Calculated properties

- AcBi3S6 (P21/m), (100) surface: r²SCAN+rVV10 surface energy 0.5 J/m²
- Nb4CoSi (P4/mcc), (210) surface, no spin: r²SCAN surface energy 2.8 J/m²
- CuPS3 (P4_2/mnm), (201) face: r²SCAN+rVV10 (remark: perhaps lowered by a distortion) surface energy 0.3 J/m²
- Y3ZnIn2 (P4/mmm), (001) face: GGA-PBEsol surface energy 1.3 J/m²
- AgHg2GaSe4 (I-42m), (101) face: r²SCAN (remark: perhaps lowered by a distortion) surface energy 0.2 J/m²
- Cu2CdSiTeS3 (Cm), (001) face: r²SCAN surface energy 0.3 J/m²
- YFe4Ge2 (P4_2/mnm), (100) face: r²SCAN surface energy 1.9 J/m²
- Ti2SnO6 (P4_2/mnm), (100) face: r²SCAN+U+rVV10 surface energy 1.3 J/m²
- HfP2S6 (Fdd2), (100) face: r²SCAN surface energy 0.2 J/m²
- Ti4Ge3Si (P21/m), (100) surface: r²SCAN surface energy 1.5 J/m²
- sodium dititanate (C2/m), (001) face: r²SCAN surface energy 0.5 J/m²
- Ag2BeSnSe4 (I-42m), (112) face: r²SCAN+rVV10 (remark: may be polar) surface energy 0.5 J/m²